Simulation summary

compound & space group & system & method & remark & surface energy [J/m²] & expt. \\
\hline
defect stannite zinc thiogallate & - & (101) face, 18.6 Å film & r2SCAN & doubtful: it includes the strain energy of another functional's geometry & 0.63 & - \\
nickel disilicide & Fm$\bar{3}$m & (111) face, 9.3 Å film & PBE & doubtful: it includes the strain energy of another functional's geometry & 0.98 & - \\
wurtzite BP & P63mc & (10-10) surface, 8.3 Å film & RPBE & doubtful: it includes the strain energy of another functional's geometry & 1.46 & - \\
IrPtSi2 & Pmc21 & (010) surface, 6.0 Å film & LDA & doubtful: it includes the strain energy of another functional's geometry & 2.62 & - \\
Ga$_{4}$CoTh & Cmcm & (110) face, 8.0 Å film & MACE-MPA-0 (machine-learned potential) & - & 1.22 & - \\
Sc$_{2}$AlN$_{3}$ & I4/mmm & (001) face, 13.1 Å film & PBE & - & 0.89 & - \\
SnPb$_{4}$Se$_{5}$ & R$\bar{3}$m & (11$\bar{2}$0) face, 4.4 Å film & PET-OMAD-S (machine-learned potential) & - & 0.26 & - \\
ordered Mg$_{0.75}$Zn$_{0.25}$Se & R$\bar{3}$m & (11$\bar{2}$0) face, 3.8 Å film & PET-MAD-S 1.6 (machine-learned potential) & - & 0.30 & - \\
VScSi$_{4}$ & F222 & (110) face, 8.4 Å film & vdW-DF-C09 & doubtful: it includes the strain energy of another functional's geometry & 2.29 & - \\
In$_{3}$P$_{2}$Sb & P3m1 & (11$\bar{2}$0) face, 8.6 Å film & PET-OMAD-S (machine-learned potential) & - & 0.50 & - \\
WTaSi$_{4}$ & C2/m & (100) face, 16.0 Å film & PBE & - & 2.16 & - \\
MgZnO2 & Pmmn & (010) surface, 8.5 Å film & revPBE+D3(BJ) & doubtful: it includes the strain energy of another functional's geometry & 1.54 & - \\
monoclinic Nb$_{6}$C$_{5}$ & - & (110) face, 4.5 Å film & PBEsol & - & 3.11 & - \\
Ta2NbN3 & P-62c & (10-10) surface, 9.0 Å film & PET-OMat-S (machine-learned potential) & - & 2.69 & - \\
SnGe$_{2}$Se$_{3}$ & Cm & (010) face, 6.0 Å film & PBEsol & - & 0.41 & - \\
orthorhombic perovskite sodium tantalate & Pnma & (001) face, 5.5 Å film & MACE-MPA-0 (machine-learned potential) & - & 0.83 & - \\
palladium & Fm$\bar{3}$m & (111) face, 6.8 Å film & PBEsol & doubtful: it includes the strain energy of another functional's geometry & 1.76 & Pd (fcc, Fm-3m): mean surface energy = 2.1 J/m² \\
wurtzite zinc oxide & - & (10$\bar{1}$0) face, 5.6 Å film & SevenNet-l3i5 (machine-learned potential) & - & 0.79 & - \\
wurtzite copper(I) chloride & P6$_{3}$mc & (11$\bar{2}$0) face, 3.7 Å film & PET-OMat-S (machine-learned potential) & - & 0.08 & - \\
LiAg3 & I4/mmm & (100) surface, 3.9 Å film & LDA & - & 1.14 & - \\
B2 AuLu & - & (110) face, 20.0 Å film & r2SCAN & doubtful: it includes the strain energy of another functional's geometry & 1.17 & - \\
Al3Zn & Pm-3m & (111) surface, 9.3 Å film & PBE & - & 0.73 & - \\
CuBS2 & I-42d & (110) surface, 7.1 Å film & PBE & - & 0.22 & - \\
ordered Sr$_{0.5}$Ca$_{0.5}$H$_{2}$ & Pmn2$_{1}$ & (100) face, 3.7 Å film & optB88-vdW & doubtful: it includes the strain energy of another functional's geometry & 0.64 & - \\